Simulation summary

gaseous TePh2, name: diphenyltellurium; ωB97X-D3(BJ); Te–C interatomic distance (central atom to ligand) 2.097 Å; bond angle ∠(C–Te–C) 95 degrees